Compound & Symmetry & Method & Result \\
\hline
orthorhombic Hf$_2$Zr$_3$Zn$_3$ & Immm & r2SCAN & imaginary part of the dielectric constant due to interband transitions at 3 eV 15; imaginary part of the dielectric constant due to interband transitions at 5 eV 7.6 \\
monoclinic ScNiAl$_3$ & P2$_1$/m & r2SCAN & imaginary part of the dielectric constant due to interband transitions at 3 eV 17; imaginary part of the dielectric constant due to interband transitions at 5 eV 9.6 \\
tetragonal LaAuGa$_3$ & I$\bar{4}$m2 & r2SCAN & imaginary part of the dielectric constant due to interband transitions at 3 eV 15; imaginary part of the dielectric constant due to interband transitions at 5 eV 7.8 \\
monoclinic CaAu$_2$Ga$_5$ & C2/m & r2SCAN & imaginary part of the dielectric constant due to interband transitions at 0.5 eV 62; imaginary part of the dielectric constant due to interband transitions at 0.75 eV 48; imaginary part of the dielectric constant due to interband transitions at 1 eV 41; imaginary part of the dielectric constant due to interband transitions at 1.25 eV 43; imaginary part of the dielectric constant due to interband transitions at 1.5 eV 40; imaginary part of the dielectric constant due to interband transitions at 2 eV 30 \\
tetragonal Sr$_2$Ag$_3$Zn$_4$Ga & P$\bar{4}$m2 & r2SCAN & imaginary part of the dielectric constant due to interband transitions at 3 eV 4.5; imaginary part of the dielectric constant due to interband transitions at 5 eV 3.8 \\
Ag4AuZn4 & I4/mmm & r2SCAN & imaginary part of the dielectric constant due to interband transitions at 0.5 eV 73; imaginary part of the dielectric constant due to interband transitions at 0.75 eV 38; imaginary part of the dielectric constant due to interband transitions at 1 eV 18; imaginary part of the dielectric constant due to interband transitions at 1.25 eV 10; imaginary part of the dielectric constant due to interband transitions at 1.5 eV 7.4; imaginary part of the dielectric constant due to interband transitions at 2 eV 12 \\
Pd8Sn & I4/mmm & r2SCAN & imaginary part of the dielectric constant due to interband transitions at 3 eV 9.7; imaginary part of the dielectric constant due to interband transitions at 5 eV 5.5 \\
orthorhombic Ag$_6$In$_5$Ga & Immm & r2SCAN & imaginary part of the dielectric constant due to interband transitions at 3 eV 6.8; imaginary part of the dielectric constant due to interband transitions at 5 eV 2.9 \\
tetragonal La$_2$NiPt$_3$Sb$_4$ & P$\bar{4}$m2 & r2SCAN & imaginary part of the dielectric constant due to interband transitions at 0.5 eV 67; imaginary part of the dielectric constant due to interband transitions at 0.75 eV 47; imaginary part of the dielectric constant due to interband transitions at 1 eV 23; imaginary part of the dielectric constant due to interband transitions at 1.25 eV 18; imaginary part of the dielectric constant due to interband transitions at 1.5 eV 17; imaginary part of the dielectric constant due to interband transitions at 2 eV 17 \\
tetragonal VNi$_3$Ga$_2$ & P4/mmm & r2SCAN & imaginary part of the dielectric constant due to interband transitions at 3 eV 13; imaginary part of the dielectric constant due to interband transitions at 5 eV 9.7 \\
cubic CaCu$_3$Co$_4$O$_{12}$ & Im$\bar{3}$ & r2SCAN+U & imaginary part of the dielectric constant due to interband transitions at 3 eV 8.8; imaginary part of the dielectric constant due to interband transitions at 5 eV 5.9 \\
hexagonal Zr$_2$ZnN & P6$_3$/mmc & r2SCAN & imaginary part of the dielectric constant due to interband transitions at 0.5 eV 16; imaginary part of the dielectric constant due to interband transitions at 0.75 eV 21; imaginary part of the dielectric constant due to interband transitions at 1 eV 31; imaginary part of the dielectric constant due to interband transitions at 1.25 eV 34; imaginary part of the dielectric constant due to interband transitions at 1.5 eV 23; imaginary part of the dielectric constant due to interband transitions at 2 eV 17 \\